When a surface Si atom (bonded to O and 2 C, and to C of the adsorbate; 1.4 Å below the adsorbate-free surface's top heavy atom) beside reacted 3-hexyne (turned into C7H13 (with CH3 from the slab, on Si)) on trimethylsilylated α-cristobalite SiO2(101) (2.4 OSiMe3/nm², 2.4 OH/nm²) (coverage 0.61 per nm²) is calculated with r²SCAN+rVV10 (remark: one of several forms of this termination; other products may be lower), the bond distance R(Si–O) is 1.68 angstrom, the shortest Si–C bond length is 1.87 angstrom, the longest Si-C bond distance is 1.88 angstrom and the Si(surface)-C(adsorbate) bond distance is 1.87 angstrom.
We ran r²SCAN+rVV10 on a Si atom (bonded to O and 3 C) of intact adsorbed SiMe3(OH) on amorphous Al2O3 bearing 7.2 OH groups per square nanometer (coverage 0.90 per nm²) (remark: one small patch, and a learned potential made the glass; the surface is metastable, as it has a lower form) and found that its bond distance R(Si–O) is 1.70 angstrom, its shortest Si–C bond length is 1.85 angstrom, its longest Si-C bond distance is 1.86 angstrom and its height h above the top non-H atom of the adsorbate-free slab is 1.1 angstrom.
When a surface Si atom (bonded to O and 2 Si, and to F of the adsorbate; 1.5 Å below the adsorbate-free surface's top heavy atom) beside reacted XeF2 (split into Xe (with no bond to the surface) and 2 × F (on Si)) on silicon (100) surface (2×1) whose dimers each carry one hydrogen atom and one OH group, with all the groups on the same side of the row (coverage 0.85 per nm²) is calculated with r²SCAN+rVV10 (remark: other products may be lower), the bond distance R(Si–O) is 1.64 angstrom, the shortest Si-Si bond distance is 2.34 angstrom, the largest bond length d(Si–Si) is 2.35 angstrom and the Si(surface)-F(adsorbate) bond distance is 1.61 angstrom.
When a Si atom (in C2H7OSi; bonded to O and 2 C, and to O of the surface) of the adsorbed product of the step O-SiMe2(NMe2)* + H2O → O-SiMe2(OH)* + HNMe2 (earlier: SiMe2(NMe2)2 binds at O-H and loses NMe2 as HNMe2) on hydroxylated (-111) surface of monoclinic HfO2 with 2.3 terminal and 2.3 bridging OH groups per nm² (coverage 0.76 per nm²) is calculated with r²SCAN+rVV10 (remark: the product may have lower forms), the bond distance R(Si–O) is 1.73 angstrom, the bond distance R(Si–C) is 1.86 angstrom, the Si–O bond length to the surface is 1.62 angstrom and the height h above the top non-H atom of the adsorbate-free slab is 1.1 angstrom.